Crystal & Symmetry & System & Theory & Remark & Result \\
\hline
excess Nb atom in non-crystalline Ta50Si20N30 & - & geometry-optimized from the largest cavities, site average & r²SCAN & a learned potential made the glass & Bader charge of Nb (at the easiest hop's saddle) 0.90 e; Bader volume of Nb (at the easiest hop's saddle) 14.6 Å³; magnetic moment of Nb (at the easiest hop's saddle) 0 μB; distance from Nb to its nearest atom (at the easiest hop's saddle) 2.15 Å \\
excess Nb atom in non-crystalline Ru50Zr50 & - & geometry-optimized from the largest cavities, site average & r²SCAN & a learned potential made the glass & Bader charge of Nb (at the easiest hop's saddle) 0.27 e; Bader volume of Nb (at the easiest hop's saddle) 18.9 Å³; magnetic moment of Nb (at the easiest hop's saddle) 0 μB; distance from Nb to its nearest atom (at the easiest hop's saddle) 2.40 Å \\
TaSi2 & P6222 & Nb_{i} & r²SCAN & - & Bader charge of Nb 0.45 e; magnetic moment of Nb 0 μB; relaxation volume 23.6 Å³; shortest Nb-Si distance 2.36 Å; shortest Nb-Ta distance 2.59 Å \\
TaB2 & P6/mmm & Nb_{i} migration & r²SCAN & - & Bader charge of Nb (at the transition state) 0.43 e; magnetic moment of Nb (at the transition state) 0 μB; relaxation volume (at the transition state) 30.1 Å³; shortest Nb-B distance (at the transition state) 2.03 Å; shortest Nb-Ta distance (at the transition state) 2.64 Å \\
Ni3Si & Pm-3m & vacancy-mediated migration of Nb, substitutional on the Ni site, paired with V_Ni & r²SCAN & - & Bader charge of Nb (at the transition state) 1.17 e; magnetic moment of Nb (at the transition state) 0 μB; relaxation volume (at the transition state) 8.3 Å³; shortest Nb-Ni distance (at the transition state) 2.48 Å; shortest Nb-Si distance (at the transition state) 2.56 Å \\